Computed values

AM05 run on Ba-Ag-Sn compound Ba3Ag2Sn2 [C2/m, #12] (remark: doubtful: it includes the strain energy of another functional's geometry) finished: ΔH_f = -0.51 eV per atom
r2SCAN+SOC run on Au-In compound Au3In [Pm-3m, #221], In_Au[0], supercell of 32 atoms (remark: doubtful) finished: average DOS within approximately ±0.4 eV of the Fermi level = 0.329 states/eV per atom
GAM run on cesium chromium triiodide (CsCrI3) [Pbcn, #60], Se_I (site 1 of 2), 1 out of 24 finished: net magnetic moment of the simulation cell (spin only) = 30.91 μB, largest local magnetic moment (spin contribution) = 3.819 μB
MGGAC run on calcium zinc selenide CaZnSe2 [Cmmm, #65] (remark: doubtful) finished: orientationally averaged effective hole mass (harmonic average) = 1.196 m0
OFR2 run on TaPd [P4/nmm], Pb substituting for Pd, 1 in 16 finished: average DOS within approximately ±0.4 eV of the Fermi level = 0.681 states/eV per atom
HISS run on β-LFP, Cu_Fe, 1 out of 4 (remark: doubtful) finished: theoretical maximum gap around the Fermi energy = 2.747 eV
MACE-MPA-0 (machine-learned potential) run on Ag3AsO4 [P-1], neutral O vacancy (site 3 of 4), 32-atom cell, from the pure elements finished: formation enthalpy = 1.95 eV
HSE06 run on nickel lead fluoride NiPbF6 [R-3, #148], Bi_Pb, 1 out of 4 (remark: doubtful) finished: theoretical maximum gap around the Fermi energy = 1.815 eV
BLYP run on V-phase Sc2AlSi2, (100) face, 13.1-Å-thick slab (remark: doubtful: it includes the strain energy of another functional's geometry) finished: surface energy γ = 1.06 J m-2
r2SCAN run on C11b Cr2Al [I4/mmm, #139], Zn_Al, 1 out of 9 finished: substitution energy = 0.92 eV
r2SCAN run on V-Mo-Al compound V2Mo2Al3 [R-3m, #166], (0001) face, 18.4-Å-thick slab finished: mean distance to the closest neighbouring atom = 2.577 Å, slab thickness d between the centres of the outermost atoms = 17.49 Å, minimum atomic pair distance r_min = 2.456 Å
r2SCAN run on Heusler ZrNi2In, (110) face, 6.6-Å-thick slab finished: surface energy γ = 1.62 J m-2
SevenNet-l3i5 (machine-learned potential) run on Ba2BiI [R-3m], (10-10) surface, 13.1 Å film finished: surface energy γ = 0.38 J m-2
r2SCAN+SOC run on indium gallium aluminum antimonide In4GaAlSb6 [C2, #5], Sn_In (site 1 of 4), x_Sn = 8.33% finished: average DOS within approximately ±0.4 eV of the Fermi level = 0.385 states/eV per atom
r2SCAN+rVV10 run on CdI2-type zirconium ditelluride, Au_Zr, 1 out of 9 finished: substitution energy = 4.13 eV
PET-OMat-S (machine-learned potential) run on Mn2FeGeN [I4/mcm, #140] finished: bulk modulus K = 113 GPa
PBEsol+DMFT run on Ti-Sn compound Ti2Sn [P63/mmc, #194], Pd_Sn, x_Pd = 25% finished: largest persistent d-electron local moment in the paramagnet = 0.617 μB, maximum equal-time d-shell moment = 1.755 μB
OFR2 run on Ga3AlP2SbAs [P1, #1] (remark: doubtful: it includes the strain energy of another functional's geometry) finished: ΔH_f = -0.37 eV per atom
MEAM (force field) run on Ni3Cu4 [C2/m] finished: bulk modulus K = 162 GPa
HISS run on β-RbCrCl3 (remark: not the ground state) finished: net magnetic moment μ = 0.80 μB per atom
PBEsol run on niobium cobalt phosphide NbCoP [Pnma, #62], (100) face, 9.1-Å-thick slab finished: vacuum work function = 4.78 eV
r2SCAN run on Ge4Si11C [Cm, #8], V_Ge[0] (site 2 of 4), vs. pure elements, 32 atoms/cell finished: formation enthalpy = 2.98 eV
r2SCAN run on Ti2Nb4CN5 [P1], neutral Nb vacancy (site 1 of 4), 36-atom cell finished: average DOS within approximately ±0.4 eV of the Fermi level = 0.358 states/eV per atom
r2SCAN+rVV10 run on Ti-W-Cu compound Ti2WCu [P4/mmm, #123], Ti_Cu[0], supercell of 32 atoms finished: average DOS within approximately ±0.4 eV of the Fermi level = 0.957 states/eV per atom